First-principles data

Calculations on the reaction N-H* + Si2H6 → N-SiH2(SiH3)* + H2 (first ligand exchange) on β-Si3N4(0001) with 6.0 NH2 and 6.0 NH per nm² (1.50 nm² cell) with transition-state theory on r2SCAN+rVV10 (remark: this method missed its lab check on barriers) yield a base-10 log of the elementary-step rate constant, in s⁻¹, from the adsorbed initial state at 300 °C of 0.5 and a base-10 log of the elementary-step rate constant, in s⁻¹, from the adsorbed initial state at 400 °C of 2.1.

With r²SCAN, we obtain for the Zr-doped Σ19(331)[1-10] symmetric tilt GB of fcc Cu (solute concentration at the boundary of 1 atom/1.11 nm²) (remark: not checked against measurements) a surface segregation energy from a substitutional site in bulk Cu, solute left at its as-cleaved site (negative if bound) of -0.20 eV.

With r²SCAN, we obtain for an O atom (neighbours Zn at 2.01 Å (which has 4 O), In at 2.09 Å (5 O), Zn at 2.15 Å (5 O), In at 2.15 Å (5 O); 2.88 Å from the defect) at interstitial H (charge -1; as H on metal; nearest metals In at 1.8 Å, In at 1.9 Å, Zn at 2.8 Å, Ga at 2.9 Å and Zn at 3.2 Å) in amorphous In-Ga-Zn oxide (In:Ga:Zn = 5:1:3) (remark: such values missed their lab check; a learned potential made the glass; usually not the lowest form at this charge) a NQCC C_Q for ¹⁷O of -2.22 MHz and an asymmetry η_Q of the quadrupole coupling tensor of 0.68.

Calculations on the Ir_Ba defect in tetragonal TiBaO3 with HSE06 (remark: the perfect host is probably unstable at 0 K; spin-orbit coupling matters here, and is left out; less sure for a partly filled d or f shell; an unsure finite-size correction; the host's gap is unsure) yield a (4+/5+) level relative to the valence band maximum of 0.43 eV and a (4+/5+) level's depth below the conduction band minimum of 2.92 eV.